Calculated properties

HSE06 on r²SCAN geometries predicts that an O atom (bonded to 4 Zn; 3.00 Å from the defect) at interstitial H (charge -1; as H on metal; nearest metals Zn at 1.6 Å, Zn at 2.4 Å, Zn at 2.4 Å, Zn at 2.7 Å and Zn at 3.2 Å) in amorphous In-Zn-O with In:Zn = 1:3 (remark: such values missed their lab check; a learned potential made the glass; usually not the lowest form at this charge; includes a lasting rearrangement of the glass) has a nuclear quadrupole coupling constant C_Q of ¹⁷O of -1.25 MHz.
RPBE on r²SCAN geometries predicts that Co diffusion via vacancies in TiSi2 (#70) (starting from Co_Si + V_Si, lowest-energy pair with Co moved to the Ti site, axes a < b < c, rich limits from the elemental phases or spontaneous vacancy formation, competing compounds ignored) (remark: the same calculation in r2SCAN missed its lab check; an upper bound; diffusion in real samples may be far faster) has an activation energy for diffusion including vacancy formation in the titanium-rich limit of 1.87 eV and an activation energy for diffusion including vacancy formation in the silicon-rich limit of 2.64 eV.
r²SCAN+rVV10 predicts that the band of the bend of OH bonded to Ge (the lower in wavenumber of 2 such; one mode per cell) at the reacting site after the step Ge-O-H* + HfCl4 → Ge-O-HfCl3* + HCl (earlier: GeCl4 binds at O-H and loses Cl as HCl, then H2O replaces the grafted group's Cl with OH, releasing HCl (three times)) on α-cristobalite SiO2(101) with 4.9 single silanols per nm² (1.6 nm² cell) (remark: such values missed their lab check in r2SCAN+rVV10; the product may have lower forms) has a harmonic vibrational frequency of 936 cm^-1 and a harmonic freq. (deuterated, H → D) of 690 cm^-1.
DFT (r2SCAN) gives the Hf_Si-Hf_Si associate in β-Si3N4 (#176) (ground-state configuration in each charge state) (remark: not checked against measurements) a (1-/0) CTL above the VBM of 3.51 eV, a pressure derivative of the (0/-1) level position above the valence-band maximum of 11 meV/GPa and a ∂(E_CBM − ε(0/-1))/∂P of 4 meV/GPa.
r²SCAN+rVV10 gives the ligand transfer Cl* + Sn(acac)2 → acac* + SnCl(acac), which hands acac to a top Cu atom (originally bonded to 4 Cl) on (001) facet of CuCl2 (periodic surface cell, 1.67 nm² in area) (remark: not checked against measurements; a lower magnetic state may exist; its electronic state is in doubt; the product has a lower form) an overall reaction energy, separated reactants to separated products of 2.30 eV.
transition-state theory on r²SCAN+rVV10 predicts that a stepped Ir(100) surface with a single Pd adatom at a close-packed step (remark: this method missed its lab check on barriers) has a jump rate per path parallel to the step at its foot, 25 °C of 350 s⁻¹, a jump rate per path parallel to the step at its foot, 100 °C of 37000 s⁻¹, a jump rate per path parallel to the step at its foot, 250 °C of 7.7e+06 s⁻¹ and a jump rate per path parallel to the step at its foot, 400 °C of 1.5e+08 s⁻¹.
optB88-vdW//rev-vdW-DF2 predicts that the decomposition of surface-bound HCOOH to surface-bound CHOH and O on Mo(321) with 5.4 coadsorbed I atoms per nm² (slab area 1.11 × 10⁻¹⁴ cm² per cell) (remark: the same calculation in rev-vdW-DF2 missed its lab check on clean surfaces' barriers; the layer rearranges into a higher form than its reference, and a lower one may exist; any barrier to entering the layer is left out) has a transition-state energy referenced to the vapour-phase reactant of -0.33 eV.
r²SCAN on r²SCAN+rVV10 geometries gives a C atom (bonded to H and 2 C; one of 5 alike) of intact adsorbed aniline on C-type (bixbyite) In2O3(111) without adsorbates (surface concentration Γ = 0.56 nm⁻²) a Q_Bader of C (ground state) of -0.01 e, a final-state Bader charge of C, including the core-hole charge of -1.27 e, a Bader electrons gained by the adsorbate upon core-hole creation (overestimates the charge transfer) of 0.19 and a range of initial-state C 1s core-level shifts among like atoms (max − min) of 0.36 eV.
BEEF-vdW on rescaled rev-vdW-DF2 geometries predicts that subsurface interstitial F under the Al-terminated Al3Ti(110) surface (the most weakly bound atom of an adsorbed layer of 5.7 F atoms/nm² (4 per cell), with the others left on the surface, most stable site 2.15 to 5 Å deep) (remark: the same calculation in rev-vdW-DF2 missed its lab check on pure metals) has an energy with respect to surface-adsorbed F of 2.55 eV.
r²SCAN+rVV10 gives HfO2 (polar orthorhombic, No. 29) doped with Y and Ta on 6.25% and 6.25% of the cation sites respectively (ε = -2% (biaxial), (001) film, Hf28Y2Ta2O64 SQS supercell, uniform P reversal along the tetragonal-mediated path) (remark: this method missed its lab check; real films switch at far lower fields) a forward-switching intrinsic Ec, from the steepest gradient of the energy–polarization path of 16.6 MV/cm and a theoretical intrinsic coercivity from the steepest slope of the polarization-reversal path, backward of 18.8 MV/cm.
DFT (r2SCAN) predicts that an O atom (bonded to 2 Ga and 1 Zn; 3.09 Å from the defect) at an O vacancy holding one H (charge +1; as H on metal; the missing O was bonded to 3 Ga; nearest metals Ga at 1.7 Å, Ga at 1.8 Å, Ga at 2.6 Å, Ga at 3.3 Å and Ga at 3.4 Å) in amorphous Ga-Zn-O with Ga:Zn = 5:1 (remark: such values missed their lab check; a learned potential made the glass; includes a lasting rearrangement of the glass) has a nuclear quadrupole coupling constant C_Q of ¹⁷O of 5.17 MHz and a η (EFG) of 0.75.
DFT (PBEsol) predicts that (P, Li) co-doped rutile TiO2 with 3 P and 1 Li on Ti sites in 16 formula units (lowest-energy config. found, stress = 0, SG P1, ideal rutile axes, a ≤ b) (remark: not checked against measurements; the rutile cell can't hold a distortion that may lower it; undoped rutile TiO2 comes out much too soft; includes local shifts around the defects) has a polar displacement parallel to a averaged over titanium sites of 0.028 Å, a site-averaged Ti polar displacement δb of 0.072 Å and a mean polar displacement Δ_Ti along c of 0.044 Å.